At the HSE06 on r2SCAN geometries level, an O atom (bonded to 1 In, 1 Ga and 1 Zn; 2.92 Å from the defect) at an O vacancy holding one H (charge -1; as H on metal; the missing O was bonded to 2 In and 2 Zn; nearest metals In at 2.2 Å, In at 2.3 Å, Zn at 2.4 Å, Ga at 2.9 Å and Zn at 3.0 Å) in non-crystalline In–Ga–Zn oxide with [In]:[Ga]:[Zn] = 2:1:3 (remark: such values missed their lab check; a learned potential made the glass; it may ionize in a larger cell; metals trap two of the electrons, and in HSE06 such forms are almost never as stable as charge +1) shows an oxygen-17 quadrupolar coupling C_Q of 5.00 MHz. According to r2SCAN with semicore states, an O atom (bonded to 4 Zn at 1.93 to 2.12 Å) in amorphous Ga-Zn oxide (Ga:Zn = 1:5) (defect-free, quenched sample 5) (remark: such values missed their lab check; a learned potential made the glass) has an oxygen-17 quadrupolar coupling C_Q of 2.08 MHz. At the DFT (r2SCAN) level, an O atom (bonded to 1 In, 2 Ga and 1 Zn; to 2 Ga and 1 Zn without the defect; 3.82 Å from the defect) at an O vacancy (charge +2; the missing O was bonded to 1 In, 2 Ga and 1 Zn; nearest metals Zn at 2.4 Å, Ga at 2.5 Å, In at 2.8 Å, Ga at 2.9 Å and Ga at 3.5 Å) in non-crystalline In–Ga–Zn oxide with [In]:[Ga]:[Zn] = 3:2:1 (remark: such values missed their lab check; a learned potential made the glass) shows an oxygen-17 quadrupolar coupling C_Q of 3.10 MHz and an asymmetry parameter η of the electric field gradient tensor of 0.59. According to LAK on r2SCAN geometries, an O atom (bonded to 2 In; 3.64 Å from the defect) at an O vacancy with one H 2.5 Å away (charge -1; as H on metal; the missing O was bonded to 3 In; the metals nearest to the vacant site are In at 1.6 Å, In at 1.9 Å, In at 2.2 Å, Ga at 3.2 Å and In at 3.5 Å) in amorphous In-Ga oxide (In:Ga = 1:1) (remark: such values missed their lab check; a learned potential made the glass; metals trap two of the electrons, and in HSE06 such forms are almost never as stable as charge +1) has an oxygen-17 quadrupolar coupling C_Q of 5.05 MHz. At the LAK on r2SCAN geometries level, an O atom (bonded to 2 In and 1 Zn; 3.59 Å from the defect) at an O vacancy with one H 2.5 Å away (charge -1; as H on metal; the missing O was bonded to 2 In and 2 Zn; the metals nearest to the vacant site are In at 1.7 Å, Zn at 1.8 Å, In at 2.1 Å, Zn at 2.3 Å and Ga at 3.4 Å) in low-density amorphous structure of InGaZnO4 at 5.24 grams per cubic centimetre (remark: such values missed their lab check; a learned potential made the glass; it may ionize in a larger cell; metals trap two of the electrons, and in HSE06 such forms are almost never as stable as charge +1) shows an oxygen-17 quadrupolar coupling C_Q of 4.30 MHz. According to r2SCAN with semicore states, an O atom (bonded to 4 In at 2.20 to 2.38 Å) in amorphous In2O3 (defect-free, melt-quenched sample 6) (remark: such values missed their lab check; a learned potential made the glass) has an oxygen-17 quadrupolar coupling C_Q of -1.92 MHz. According to LAK on r2SCAN geometries, an O atom (bonded to 3 In; to 4 In without the defect; 2.75 Å from the defect) at an O vacancy (charge +2; the missing O was bonded to 4 In; nearest metals In at 2.2 Å, In at 2.4 Å, In at 2.7 Å, In at 2.7 Å and In at 3.3 Å) in amorphous indium gallium oxide with an atomic In:Ga ratio of 3:1 (remark: such values missed their lab check; a learned potential made the glass; includes a lasting rearrangement of the glass) has an oxygen-17 quadrupolar coupling C_Q of 3.64 MHz. At the LAK on r2SCAN geometries level, an O atom (bonded to 3 Ga at 1.81 to 1.93 Å) in amorphous indium gallium oxide with an atomic In:Ga ratio of 1:5 (defect-free, melt-quenched sample 4) (remark: such values missed their lab check; a learned potential made the glass) shows an oxygen-17 quadrupolar coupling C_Q of 3.88 MHz. At the LAK on r2SCAN geometries level, an O atom (bonded to 3 In and 1 Ga at 1.88 to 2.30 Å) in amorphous In-Ga oxide (In:Ga = 2:1) (defect-free, quenched sample 5) (remark: such values missed their lab check; a learned potential made the glass) shows an oxygen-17 quadrupolar coupling C_Q of 1.94 MHz. According to LAK on r2SCAN geometries, an O atom (bonded to 1 Ga and 2 Zn; 2.99 Å from the defect) at interstitial H (charge -1; as H on metal; nearest metals Zn at 1.7 Å, Ga at 1.7 Å, Zn at 2.5 Å, Zn at 2.9 Å and Zn at 3.1 Å) in amorphous In-Ga-Zn oxide (In:Ga:Zn = 1:3:6) (remark: such values missed their lab check; a learned potential made the glass; usually not the lowest form at this charge) has an oxygen-17 quadrupolar coupling C_Q of 4.34 MHz. At the HSE06 on r2SCAN geometries level, an O atom (bonded to 1 In and 3 Zn; 3.31 Å from the defect) at an O vacancy holding one H (charge +1; as H on metal; the missing O was bonded to 2 In and 2 Zn; nearest metals Zn at 2.0 Å, In at 2.1 Å, Zn at 2.1 Å, In at 2.5 Å and Zn at 2.9 Å) in amorphous indium zinc oxide with an atomic In:Zn ratio of 1:2 (remark: such values missed their lab check; a learned potential made the glass) shows an oxygen-17 quadrupolar coupling C_Q of -1.78 MHz. At the DFT (r2SCAN) level, an O atom (bonded to 1 In and 3 Zn; 3.89 Å from the defect) at an O vacancy (charge +2; the missing O was bonded to 2 In and 2 Zn; nearest metals Zn at 2.0 Å, In at 2.4 Å, Zn at 2.6 Å, In at 2.9 Å and Zn at 3.3 Å) in amorphous indium zinc oxide with an atomic In:Zn ratio of 1:5 (remark: such values missed their lab check; a learned potential made the glass) shows an oxygen-17 quadrupolar coupling C_Q of 1.57 MHz and an asymmetry parameter η of the electric field gradient tensor of 0.31.